Calculated properties

When Ti4ZnSnN2 [P-6m2] is calculated with r²SCAN, the Fermi-level DOS including spin-orbit effects is 0.54 per eV per atom.
When Hf2PdH2 [I4/mmm] is calculated with r²SCAN, the Fermi-level DOS including spin-orbit effects is 0.71 per eV per atom.
When Mn₂Pd₅Au [Pbam] is calculated with r²SCAN, the Fermi-level DOS including spin-orbit effects is 0.62 per eV per atom.
When SrLa₇Cu₄Sn₄O₂₄ [Pm] is calculated with r²SCAN, the Fermi-level DOS including spin-orbit effects is 0.19 per eV per atom.
When La₂CrPt₃As₄ [P4̄m2] is calculated with r²SCAN, the Fermi-level DOS including spin-orbit effects is 0.33 per eV per atom.
We ran r²SCAN on Pt₅Al₂Si [Pbam] and found that its Fermi-level DOS including spin-orbit effects is 0.39 per eV per atom and its cohesive energy E_c including the spin-orbit interaction is 5.48 eV per atom.
We ran r²SCAN on Bi₃MgZn₂O₈ [P1̄] and found that its Fermi-level DOS including spin-orbit effects is 0.20 per eV per atom.
We ran r²SCAN on CrTa₄S₈ [P6₃/mmc] and found that its Fermi-level DOS including spin-orbit effects is 0.20 per eV per atom and its cohesive energy E_c including the spin-orbit interaction is 5.64 eV per atom.
When NbPt₂Cu [I4/mmm] is calculated with r²SCAN, the Fermi-level DOS including spin-orbit effects is 0.39 per eV per atom and the cohesive energy E_c including the spin-orbit interaction is 5.70 eV per atom.
When Ti3Ta2Nb2 [C2/m] is calculated with r²SCAN, the Fermi-level DOS including spin-orbit effects is 1.25 per eV per atom and the cohesive energy E_c including the spin-orbit interaction is 5.91 eV per atom.
We ran r²SCAN on Ta₃GeN [Cmcm] and found that its Fermi-level DOS including spin-orbit effects is 0.36 per eV per atom.
We ran r²SCAN on Hf₄VIn₃ [P4/mmm] and found that its Fermi-level DOS including spin-orbit effects is 0.77 per eV per atom.
We ran r²SCAN on CoRh₄Zn₂Sn [P4/mmm] and found that its Fermi-level DOS including spin-orbit effects is 0.29 per eV per atom.
We ran r²SCAN on Hf₂Ru₃Ga₂ [C2/m] and found that its Fermi-level DOS including spin-orbit effects is 0.52 per eV per atom.
When BaSn₆Bi₂ [C2/m] is calculated with r2SCAN+rVV10, the Fermi-level DOS including spin-orbit effects is 0.30 per eV per atom.
When PbMgOsO₆ [P312] is calculated with r²SCAN, the Fermi-level DOS including spin-orbit effects is 0.09 per eV per atom.